Calculated properties

## Tm$_{2}$PdPtAs$_{2}$ (P$\bar{4}$m2)
r²SCAN results
remark: doubtful: the average over energy may be far from the value at the Fermi level itself, and can even change the other way
density of states within about 0.2 eV of the Fermi level: 1.048 states/eV per atom

## TiMo$_{8}$ (I4/mmm)
PBEsol+DMFT results
calculated band gap: 0.00 eV